{"formula": "Si diffusion along the Σ3 (110) twist grain boundary in bcc Mo", "xc": "RPBE", "remark": "the same calculation in r2SCAN missed its lab check", "activation energy Q for diffusion parallel to [1-12], incl. any defect formation [eV]": 3.42, "activation energy Q for diffusion parallel to [1-1-1], incl. any defect formation [eV]": 3.42, "activation energy in the easiest direction minus the bulk value [eV]": -0.36, "activation energy of the triple product sδD_gb minus that of bulk diffusion (easiest direction) [eV]": -0.49}
{"formula": "diffusion of Ti along the (11-22)[1-100] symmetric tilt GB in hcp Ru", "xc": "r²SCAN", "remark": "this method missed its lab check", "activation energy Q for diffusion parallel to [1-100], incl. any defect formation [eV]": 4.12, "activation energy Q for diffusion parallel to [11-2-3], incl. any defect formation [eV]": 3.56, "activation energy in the easiest direction minus the bulk value [eV]": -1.50, "activation energy of the triple product sδD_gb minus that of bulk diffusion (easiest direction) [eV]": -1.78}
{"formula": "migration of Al atoms through the bulk rhodium lattice", "xc": "RPBE", "remark": "the same calculation in r2SCAN missed its lab check", "sum of migration energy and any defect formation energy [eV]": 3.21}